First-principles data

Si2P2O (Cmc21) by PBE -> electron effective mass 0.43 electron masses
Hf3ZrO8 (P-4m2) by MS2 -> electron effective mass 0.98 electron masses
ordered W0.5Mo0.5S2, freestanding sheet, uniaxially strained in-plane by +2%, normal to a shortest lattice vector, remaining dimensions unchanged by PBEsol -> electron effective mass 0.37 electron masses
InY2N3 (P-3m1, trigonal) by PBEsol -> electron effective mass 0.42 electron masses
K2CaH2Cl2 (P4/mmm) by LDA -> electron effective mass 0.80 electron masses
ordered Sc0.6Ga0.4N (C2/m, monoclinic), -2.25% equibiaxial strain in (100) by PBEsol -> electron effective mass 0.34 electron masses
perovskite barium stannate by PBEsol -> electron effective mass 0.16 electron masses; vs measured: BaSnO3 (Pm-3m): electron mass 0.35 m_e (film, 9e+19 carriers per cm³, La-doped, heteroepitaxial on SrTiO3, IR spectroscopy)
SnSi5C6 (P3m1, trigonal) by PBEsol -> electron effective mass 0.41 electron masses
Cd3Ga2SnO8 (Cm), +2.4% biaxial strain in the (001) plane by r2SCAN+rVV10 -> electron effective mass 0.19 electron masses
ordered Sn0.25Ge0.5Si0.25O2 (C2, monoclinic) by PBE -> electron effective mass 0.55 electron masses
AlGa2In3N6 (Cm, monoclinic) by PBE -> electron effective mass 0.11 electron masses
Y3Sc2AlN6 (P2/m) by r²SCAN -> electron effective mass 0.28 electron masses
Mg2LaKO4 (P4/mmm, tetragonal) by PBEsol -> electron effective mass 0.33 electron masses
ordered Mg0.5Zn0.5SiAs2 (I-4, tetragonal), uniaxial strain ε = -2.4% along [110] by PBEsol (remark: doubtful) -> electron effective mass 0.18 electron masses
ordered In0.4Ga0.6P0.4As0.6 (Imm2, orthorhombic), pressurized to 2 GPa by LDA -> electron effective mass 0.04 electron masses
ordered Na0.5Li0.5NbO3 (R3, rhombohedral) by PBE -> electron effective mass 1.18 electron masses
ZrSiO4 (P21), on the lattice of ZrTiO4 by PBEsol -> electron effective mass 1.43 electron masses
Al5In2As5Sb2 (R3m, rhombohedral), -2% equibiaxial strain in (0001) by PBE -> electron effective mass 0.05 electron masses
zirconium tetrabromide (ZrBr4) (P2/c, monoclinic), +1.5% equibiaxial strain in (001) by r2SCAN+D3(BJ) (remark: doubtful: the k-points may have missed a band edge, or a crossing of bands) -> electron effective mass 3.38 electron masses
ordered Cd0.5Zn0.5SnO3 (R3, rhombohedral), +1.5% shear deformation between [11-20] and [0001] by PBE -> electron effective mass 0.16 electron masses
AlInMgO4 (R3m, rhombohedral), uniaxial strain ε = +2% along [1-100] by PBE -> electron effective mass 0.30 electron masses
antimony trioxide (Sb2O3) (Fd-3m, cubic), +0.5% equibiaxial strain in (001) by LDA -> electron effective mass 0.79 electron masses
AsAlO3 (R3m, rhombohedral), pressurized to 4.5 GPa by PW91 -> electron effective mass 0.71 electron masses
HfZrGe2O8 (I-4) by PBE -> electron effective mass 0.87 electron masses